DFT results

According to one-shot HSE06 on r²SCAN+rVV10 orbitals and geometries, an antipolar o-HfO₂ (100) film (Pbca, freestanding, 6 cation layers thick) (indexed on a 10.0 × 5.2 × 5.0 Å cell, with 1 HF taken up on each face per 26 Å² cell) (remark: not checked against measurements) has a surface energy (mean of both faces, relative to the crystal and free HF at 0 K) of 0.55 J/m2, an E_form from bulk monoclinic P21/c and free molecular HF at 0 K of 208.0 meV per cation, an E_rel of the parent crystal (reference: bulk monoclinic P21/c) of 56.9 meV per cation and an average adsorption energy E_ads per HF molecule, referenced to the clean slab (negative if favourable) of -2.307 eV. At the LDA on r²SCAN+rVV10 geometries level, a freestanding ZrO₂ membrane with (111) faces and 5 cation layers, derived from the polar oIII polymorph (Pca2_1) (polar axis c, at -3% biaxial strain, with 1 × (OH⁻ added on the positive face and H⁺ added on the negative face) per 43 Å² cell) (remark: not checked against measurements) shows a surface energy (mean of both faces, relative to the equally strained crystal and free H2O at 0 K) of 0.92 J/m2, an energy relative to the bulk monoclinic (P21/c) phase without strain and free H2O at 0 K of 315.0 meV per cation and an E_rel of the parent bulk at equal strain (ref. unstrained bulk m-phase, P21/c) of 67.5 meV per cation. According to LDA on r²SCAN+rVV10 geometries, a freestanding Hf₀.₅Zr₀.₅O₂ membrane with (111) faces and 5 cation layers, derived from the polar oIII polymorph (Pca2_1) (polar axis c, Hf and Zr in alternate planes, 1×2 cell, with 1 × (O²⁻ added on the positive face and O²⁻ taken off on the negative face) per 91 Å² cell) (remark: not checked against measurements) has a surface energy (mean of both faces) of 1.53 J/m2, a ΔE vs. bulk monoclinic (P21/c) of 477.6 meV per cation, an E_rel of the parent crystal (reference: bulk monoclinic P21/c) of 43.3 meV per cation, a surface charge-pair formation energy E_f with respect to the clean film (per pair, negative when favoured) of -0.649 eV and a vacuum level offset ΔE_vac (positive polar face minus negative polar face) of 0.22 eV.